Computed values

## monoclinic ZrO2 (space group P21/c), Al on Zr's site next to Al on Zr's site, charge -1, spin 1/2, about C1 symmetry, nucleus: Zr with 7 O at 2.09 to 2.25 Å, 4.0 Å from the atom with the most spin
DD-PBE0 on HSE06 geometries results
remark: this charge is never the stable one; the isotropic part is numerically unsure by about 3 MHz; the isotropic part lacks core polarization
isotropic ⁹¹Zr HFCC: -0.41 MHz

## HfZrO4 (space group Pc, No. 7), Si_Hf-Vac_O associate, polar orthorhombic phase, Hf and Zr in alternate (001) planes, charge +1, spin 1/2, on the O site with 2 Hf and 2 Zr at a mean 2.19 Å, about C1 symmetry, nucleus: Zr with 6 O at 2.04 to 2.26 Å, 3.49 Å from the atom with the most spin
r²SCAN on HSE06 geometries results
remark: hardly checked against measurements for such a metal; this charge is never the stable one; much of the isotropic part may be the PAW potential's error; the isotropic part is numerically unsure by about 3 MHz; the orbital term is left out, and may be large; the isotropic part lacks core polarization; in a test radical the isotropic part was over 25% off the all-electron value
isotropic ⁹¹Zr HFCC: -50.0 MHz